Formula; Case; Functional; Remark; Result
β-Si3N4(0001) surface terminated with 6.0 F and 6.0 NH per nm²; ligand transfer F* + AlCl(CH3)2 → CH3* + AlFCl(CH3), which hands CH3 to a top Si atom (originally bonded to 3 N and 1 F), surface unit cell of 1.50 nm²; r2SCAN+rVV10; -; bond length of the newly formed C–Si bond in the product state 1.86 Å
SiH2I2* dissociation to SiHI2* + H* on the (111) face of Si-terminated NiSi2 carrying 5.2 CH2CHCH2 per nm²; 1.15 nm² surface supercell; optB88-vdW//rev-vdW-DF2; "the same calculation in rev-vdW-DF2 missed its lab check on clean surfaces' barriers; the surface itself rearranges; the layer has a lower arrangement that the search missed; the search may have missed a lower arrangement of the layer; the barrier may be too low, as DFT didn't follow the whole path"; reaction barrier measured from the adsorbed reactant 1.33 eV